With r²SCAN, we obtain for Y4SbPS2 in P2/m, No. 10 a hyperbolic bandwidth of 0.00 eV and a mean imaginary dielectric constant ε₂ due to interband transitions at wavelengths of 800 to 2500 nm of 7.0. Calculations on Zn5Cu7La in Imm2, No. 44 with r²SCAN yield a hyperbolic bandwidth of 0.00 eV and a mean imaginary dielectric constant ε₂ due to interband transitions at wavelengths of 800 to 2500 nm of 57. Calculations on ZnIr2V in P4/mmm, No. 123 with r²SCAN yield a hyperbolic bandwidth of 0.00 eV and a mean imaginary dielectric constant ε₂ due to interband transitions at wavelengths of 800 to 2500 nm of 30. With r²SCAN, we obtain for InZn2Mg5 in I4/mcm, No. 140 a hyperbolic bandwidth of 0.00 eV and a mean imaginary dielectric constant ε₂ due to interband transitions at wavelengths of 800 to 2500 nm of 77. Calculations on ZnRuCa2N in P4/mmm, No. 123 with r²SCAN yield a hyperbolic bandwidth of 0.00 eV and a mean imaginary dielectric constant ε₂ due to interband transitions at wavelengths of 800 to 2500 nm of 26. Calculations on ordered Mg0.25Zn0.75Al3 in P4/mmm, No. 123 with r²SCAN yield a hyperbolic bandwidth of 0.00 eV and a mean imaginary dielectric constant ε₂ due to interband transitions at wavelengths of 800 to 2500 nm of 47. With r²SCAN, we obtain for LaNi4Al6 in P-6m2 a hyperbolic bandwidth of 0.00 eV and a mean imaginary dielectric constant ε₂ due to interband transitions at wavelengths of 800 to 2500 nm of 40. Calculations on ZnCuCa in Pnma, No. 62 with r²SCAN yield a hyperbolic bandwidth of 0.00 eV and a mean imaginary dielectric constant ε₂ due to interband transitions at wavelengths of 800 to 2500 nm of 35.